DFT results

Crystal, Symmetry, System, Theory, Remark, Result
"layered hexagonal Al0.67Sc0.33N doped with 16.7 cat% Y, held flat", -, "lattice-matched in plane to wurtzite (0001), biaxially strained by 0%, one SQS supercell (Al24Sc16Y8N48)", PBEsol, the same calculation in HSE06 missed its lab check, computed bandgap energy (counting any defect levels) 0.92 eV
the reaction Pt(CH3)3(Cp)* → Pt(CH3)2(Cp)* + CH3* on Si-terminated PtSi(011) (axes b < a < c) precovered with 2.5 H per nm², -, 1.58 nm² cell, harmonic transition-state theory on optB88-vdW//rev-vdW-DF2, "the same calculation in rev-vdW-DF2 missed its lab check on clean surfaces' barriers; any barrier to entering the layer is left out; only an estimate, as no saddle converged; may be too fast, as any rise to the separated fragments isn't counted", "log10(s_r) at 300 °C, with s_r the reactive sticking coefficient without blocking by the layer -1.1"
elementary step cyclo[C(O)CH2CH2CHCHCH2CH2CH]* → cyclo[C(O)CH2CH2CCHCH2CH2CH]* + H* on the Pt(111) surface, -, -, RPBE//rev-vdW-DF2, not checked against measurements, energy of reaction with all species adsorbed separately 0.16 eV
SiO2 on Si(001), -, "Si dangling bond (backed by three Si, a model of the Pb1 centre) near the interface, 0.6 Å into the Si from interface 2, total charge 0, reaction: Si-H + H2S → Si-SH + H2", r2SCAN, one path at one site in one model; the reactants have a lower arrangement; only H's modes are counted; not checked against measurements, "ZPE correction to the forward barrier (H) -0.113 eV; zero-point correction to the forward migration or reaction barrier for ²H -0.080 eV; ZPE correction to the reverse activation energy (H) -0.042 eV; ΔZPE of the reverse barrier with deuterium -0.030 eV; ΔZPE of reaction for H -0.071 eV; zero-point vibrational energy (ZPVE) correction to the energy of reaction, deuterium case -0.050 eV"
NbB2, P6/mmm, Na migration by the interstitial mechanism, r2SCAN, not checked against measurements; the ideal crystal is unstable in this method, "migration barrier within the (001) plane 0.85 eV; 3D migration barrier 1.54 eV; formation energy of the highest transition state for Na migration, referenced to bulk Na 12.29 eV; true interstitial energy above the ground-state configuration on a host lattice site 0.49 eV; migration barrier for purely interstitial diffusion, without occupying a host lattice site 0.36 eV"
niobium nitride (Nb4N3), I4/mmm, "vacancy-mediated Ga diffusion, replacing niobium, with a niobium-site vacancy as its partner", optB86b-vdW on r2SCAN geometries, the same calculation in r2SCAN missed its lab check, Q at fixed vacancy concentration 3.17 eV
gaseous VCl3(OtBu)⁻, -, "triplet, anion of: (tert-butoxo)trichlorovanadium", ωB97X-D3(BJ), -, q_Hirshfeld(V) 0.29 e; Hirshfeld partial charge on each chlorine atom -0.33 e; Hirshfeld charge on the tert-butoxide ligand -0.30 e; net Hirshfeld spin population at the V site 1.81; Hirshfeld spin population per Cl atom 0.05; Hirshfeld spin population of the tert-butoxy group 0.04
germanium (100) surface in the 2×1 reconstruction with one hydrogen atom at each end of every dimer, -, "etch step (*Ge)2(*GeH)GeCl + H2O(g) → (*Ge)2GeCl(OH) + *GeH2 (H2O breaking the Ge-Ge dimer bond), simulation box with 1.28 nm² in-plane area", r2SCAN+rVV10, this method missed its lab check on barriers, activation barrier relative to the adsorbed reactants 1.27 eV; E_TS (relative to separated reactants) 0.94 eV; energy barrier for the reverse reaction 1.03 eV
non-crystalline La2Si2O7, -, "reaction La-O + CH3OH → La-OCH3 + H-O of one molecule with one La-O bond, one scissile bond of 2.16 Å chosen for a low-energy transition state and product, 6 O around the attacked La, 3 La around the leaving O at 127° and 138° to the scissile bond", PBE0-D3(BJ) on r2SCAN+rVV10 geometries, a learned potential made the glass; the attacked bond doesn't fully break, computed Γ-point band gap of the cell at the transition state 6.81 eV; computed Γ-point band gap of the product supercell 6.49 eV
amorphous indium gallium zinc oxide with an atomic ratio of In:Ga:Zn = 3:1:1, -, "O atom (bonded to 1 In, 1 Ga and 2 Zn; 2.57 Å from the defect) at an O vacancy with one H 3.6 Å away (charge -1; as H on metal; the missing O was bonded to 2 In and 1 Zn; the metals nearest to the vacant site are In at 1.6 Å, In at 2.1 Å, In at 2.2 Å, Zn at 2.6 Å and Zn at 3.1 Å)", HSE06 on r2SCAN geometries, "such values missed their lab check; a learned potential made the glass; it may ionize in a larger cell; metals trap two of the electrons, and in HSE06 such forms are almost never as stable as charge +1", C_Q(¹⁷O) -3.52 MHz
vapor-phase ligand metathesis of WH2F4 with AlH3 giving WH3F3 and AlH2F, -, -, PBE0-D3(BJ)//ωB97X-D3(BJ), "not checked against measurements; part of the path wasn't followed, so the barrier may be higher", singlet TS enthalpy at 298 K with respect to the isolated reactants -62.0 kJ/mol
SiH2Cl–Cl bond-breaking step SiH2Cl2* → SiH2Cl* + Cl* on Si-terminated TaSi2(10-12) with 7.9 CH3O nm⁻² preadsorbed, -, slab area 1.53 × 10⁻¹⁴ cm² per cell, harmonic transition-state theory on RPBE//rev-vdW-DF2, "the surface itself rearranges; the layer rearranges into a lower form than its reference; an adsorbed state may be short-lived; it may split as it lands; the layer has a lower arrangement that the search missed; the saddle has no imaginary mode on a rigid slab; counts from the reactant's rearranged layer; the top may be too high, as its layer is in a higher form than the reactant's; the search may have missed a lower arrangement of the layer; may include a further rebuilding of the surface; a lower path, on which other bonds change too, may exist; the barrier may be too low, as DFT didn't follow the whole path; the reactant is unbound in this method, so this means little", log10 of the rate constant of the forward reaction in s⁻¹ at 200 °C -12.8; log10 of the rate constant of the forward reaction in s⁻¹ at 300 °C -8.8; log10 of the rate constant of the forward reaction in s⁻¹ at 400 °C -5.9
gas-phase protolysis MoH2(EtCp)2 + N2H4 → MoH(NH2NH)(EtCp)2 + H2, -, -, transition-state theory with Eckart tunneling on ωB97M-V//ωB97X-D3(BJ), this method missed its lab check on rates, log10(k_∞/cm³ molecule⁻¹ s⁻¹) at 100 °C -49.8; log10(k_∞/cm³ molecule⁻¹ s⁻¹) at 200 °C -42.5; log10(k_∞/cm³ molecule⁻¹ s⁻¹) at 300 °C -37.6; log10(k_∞/cm³ molecule⁻¹ s⁻¹) at 400 °C -34.2
amorphous indium-zinc oxide (5:1 In:Zn), -, "O atom (bonded to 3 In and 1 Zn; 2.69 Å from the defect) at interstitial H (charge -1; as a hydroxyl; nearest metals In at 2.6 Å, In at 3.0 Å, In at 3.0 Å, In at 3.3 Å and In at 3.3 Å)", LAK on r2SCAN geometries, "such values missed their lab check; a learned potential made the glass; the structure isn't a minimum in HSE06; it may ionize in a larger cell; metals trap two of the electrons, and in HSE06 such forms are almost never as stable as charge +1; includes a lasting rearrangement of the glass", C_Q(¹⁷O) -1.83 MHz
step (CH3)3CNH2* → CH3C(CH2)(CH3)NH2* + H* on hfac-precovered Ir(111) (1.9 hfac/nm²), -, "1.61 nm² cell, hfac: hexafluoroacetylacetonate", rev-vdW-DF2, this method missed its lab check on clean surfaces' barriers; the clean surface's cell may differ in width, "change in transition-state energy from the clean surface, with both energies relative to the gas -0.41 eV"
GaF3(01-12) with a single extra GaF3 formula unit, -, "reaction Ga* + F* + HNMe2(g) → Ga(NMe2)* + HF(g) at the added Ga atom (originally bonded to 6 F), periodic surface cell, 2.01 nm² in area", HSE06-D3(BJ)//r2SCAN+rVV10, not checked against measurements; a state may be metastable, ΔE of ligand uptake -0.39 eV